First-principles data

[PET-MAD-S 1.6 (machine-learned potential)] Sc6AlIn3N10 (Pm): shear modulus (Hill average) = 131.1 GPa, Young's modulus (Hill average) = 322.7 GPa, highest zone-centre vibration of the computed cell = 722.4 cm⁻¹, energy of mixing from Sc3In2N5 and Sc3Al2N5 in the R-3m structure = 22.22 meV/atom, Poisson's ratio (Hill average) = 0.231, longitudinal speed of sound in a polycrystal = 8.107 km/s
[PET-OMat-S (machine-learned potential)] monoclinic GaAl5PSb5 (Pm): shear modulus (Hill average) = 29.77 GPa, Young's modulus (Hill average) = 74.87 GPa, highest zone-centre vibration of the computed cell = 383.1 cm⁻¹
[SevenNet-0+D3(BJ) (machine-learned potential)] orthorhombic SnGeO4 (Pmmm): shear modulus (Hill average) = 94.70 GPa, Young's modulus (Hill average) = 245.4 GPa, Poisson's ratio (Hill average) = 0.296, longitudinal speed of sound in a polycrystal = 7.152 km/s, transverse speed of sound in a polycrystal = 3.851 km/s, elastic Debye temperature = 574.4 K
[MACE-MPA-0 (machine-learned potential)] Pd2Ni3Ir3Si8 (Cm): shear modulus (Hill average) = 76.35 GPa, Young's modulus (Hill average) = 199.4 GPa, highest zone-centre vibration of the computed cell = 395.1 cm⁻¹, energy of mixing from PdNi3Si4 and PdIr3Si4 in the Pm structure = -5.17 meV/atom